DFT results

Formula & Symmetry & System & Theory & Remark & Highest zone-center phonon frequency [cm-1] \\
\hline
GeHfO₄ & Cmmm & uniaxial strain ∥ [001]: -0.8% & DFT (PBE) & without LO-TO splitting & 785 \\
TaVS2 & R-3m & - & SevenNet-l3i5 (machine-learned potential) & doubtful: it relaxed to a cell whose proportions differ from the given one's by over 8%; without LO-TO splitting & 270 \\
GaAl₂Sb₂As & P3m1 & (101̄0) biaxial strain, ε = +3% & PBEsol+D3(BJ) & without LO-TO splitting & 343 \\
InGaAsSb & Pmm2 & lattice fixed to that of InGaPSb & DFT (PBE) & without LO-TO splitting & 245 \\
Pb2ZrSnO6 & Pmm2 & - & SevenNet-l3i5 (machine-learned potential) & without LO-TO splitting & 674 \\
TaNb3P4 & C2 & -1.5% biaxial strain in the (001) plane & DFT (PBEsol) & without LO-TO splitting & 433 \\
In₂GaAl₂P₅ & R3m & uniaxial strain ∥ [11̄00]: +1.2% & DFT (r2SCAN) & without LO-TO splitting & 459 \\
Ca3CSe & Pm-3m & on the lattice of Ca3CTe & PET-OMat-S (machine-learned potential) & without LO-TO splitting & 346 \\
CoAg2Cu & P2/m & - & EAM (force field) & without LO-TO splitting & 232 \\
ZrNbC₂ & R3̄m & - & DFT (PBEsol) & without LO-TO splitting & 681 \\
PbZn₅S₆ & P3m1 & - & PET-OMat-S (machine-learned potential) & without LO-TO splitting & 328 \\
Ti3VSi3Ge & Pm & - & PET-OMat-S (machine-learned potential) & without LO-TO splitting & 441 \\
AgSn₂As₂ & R3̄m & - & PET-MAD-S 1.6 (machine-learned potential) & without LO-TO splitting & 182 \\
Bi₂SSeTe & R3m & - & PET-MAD-S 1.6+D3(BJ) (machine-learned potential) & without LO-TO splitting & 201 \\
HfNb₂O₆ & P3̄m1 & - & MACE-MPA-0 (machine-learned potential) & without LO-TO splitting & 536 \\
MgZnO2 & P3m1 & +3% uniaxial strain along [11-20] & DFT (r2SCAN) & without LO-TO splitting & 538 \\